Calculations on GaZnHf6 in P4/mmm with DFT (r2SCAN) yield a permittivity at 633 nm (ε1) of -3.0 and a permittivity at 633 nm (ε2) of 27.

With DFT (r2SCAN), we obtain for Au5Sb in C2/m a permittivity at 633 nm (ε1) of -14 and a permittivity at 633 nm (ε2) of 21.

Calculations on Ga9Pt2Ho3 in Immm with DFT (r2SCAN) yield a permittivity at 633 nm (ε1) of 3.9 and a permittivity at 633 nm (ε2) of 25.

Calculations on AlCuY in P-62m with DFT (r2SCAN) yield a permittivity at 633 nm (ε1) of -0.70 and a permittivity at 633 nm (ε2) of 18.